non-crystalline Al₂O₃ layer over a non-crystalline SiO₂ underlayer, Al atom (bonded to 4 O at 1.73 to 1.84 Å; 3.1 Å from the defect's centre; 2.9 Å into the amorphous Al2O3 from the interface) at interstitial H (charge -1; 2.2 Å into the amorphous Al2O3 from the interface) in a stack by r²SCAN ΔSCF on HSE06 geometries (remark: atoms' shifts narrowly missed their lab check; one small model of the interface; includes a wider rearrangement of the stack; the frozen core made Al's shifts 12% off in test molecules) => Al 2p BE shift (reference: mean peak position inside the amorphous Al₂O₃, defect absent) 0.16 eV
wurtzite aluminum nitride, substitutional Os impurity at the Al site, charge +1, atom: Al with 4 N at 1.88 to 1.99 Å, 4.7 Å from the defect by HSE06 ΔSCF on r²SCAN geometries (remark: such values missed their lab check, which had only other elements) => ΔEB(Al 2p) relative to the perfect crystal 0.69 eV